Computed values

| compound | space group | system | theory | remark | hole mass (harmonic mean over directions) [m_e] |
|---|---|---|---|---|---|
| CB$_4$Cl$_6$O | R3m | under 0.5 GPa | rVV10 | doubtful | 5.407 |
| SrSnO3 | Imma | +2.4% uniaxial strain along [010] | r2SCAN | doubtful | 1.690 |
| W$_2$Mo$_2$SeTe$_7$ | P3m1 | +1% uniaxial deformation along [1$\bar{1}$00] | GLLB-SC | - | 1.493 |
| monoclinic aluminium niobate | - | +1.6% uniaxial deformation along [010], cell otherwise fixed | PBEsol | doubtful | 2.948 |